Calculated properties

[DFT-r2SCAN] Al-doped Σ9 (114)[11̄0] symmetric tilt grain boundary of fcc Rh, one solute atom per 1.23 nm² (remark: not checked against measurements; the host has moments that may be an artifact; the fracture surfaces are metastable): free-surface segregation energy, ΔE_seg^FS, relative to substitutional solute in bulk Rh, for the lowest-energy site on either fracture surface (negative = segregation favored) = -0.45 eV